Calculations on the (1 1 0) Br6 Cs2 Na1 Ti1 surface (No. 225) (7.7 Å thick layer) with PBEsol yield a magnetic moment of 0.10 μB per atom.